Within diffusion Monte Carlo on cohesion (with LDA's fixed nodes), olivine-type calcium thiosilicate is found to have a DMC atomization energy per atom of 4.736 eV/atom.